According to DFT-PBEsol, the band of the antisymmetric Si-Cl stretch of Cl bonded to Si (one mode per cell) at the reacting site after the step SiH2Cl2(g) → SiHCl2* + H* (at two neighbouring top atoms (bare Si and bare Si)) on otherwise H-terminated Si(111) (1.2 nm² surface cell) (remark: the product may have lower forms) has a harmonic frequency of 546 cm^-1.
At the HSE06 at r2SCAN's lattice level, the complex formed by Ba on the Hf site and a H interstitial defect in monoclinic HfO₂ (charge -1, C1 symmetry, local vibrational mode: the 2nd highest of 2, a bend or wag of H across its bond to O) shows a harmonic vibrational frequency of 1021 cm^-1.
At the r2SCAN+rVV10 level, a gain peak (mostly the symmetric C-H stretch of CH3 bonded to N) in the infrared difference spectrum (after less before, reacting groups only, field normal to the surface, 20 cm-1 line width) of the step O-H* + O-Hf(C5H5)(NMe2)2* → (O)2Hf(C5H5)(NMe2)* + HNMe2 (earlier: HfCp(NMe2)3 binds at O-H and loses NMe2 as HNMe2) on a-SiO₂ (4.1 OH/nm²) (1.5 nm² surface cell) (remark: such values missed their lab check in r2SCAN+rVV10; one small patch, and a learned potential made the glass; the product may have lower forms) shows a harmonic frequency of 2960 cm^-1.
At the rev-vdW-DF2 level, the band of the Si-N stretch of NH2 bonded to Si (mixed with the motion of the slab's own bonds; 2 modes per cell) at the reacting site before the step N-MoF5* + NH3 → N-MoF4(NH2)* + HF (earlier: MoF6 binds at N-H and loses F as HF; one surface proton had also moved) on (0001)-oriented β-Si₃N₄ with 6.0 NH₂ and 6.0 NH surface species per nm² (1.5 nm² surface cell) (remark: such values missed their lab check in r2SCAN+rVV10) shows an intensity-weighted mean harmonic frequency of 840 cm^-1.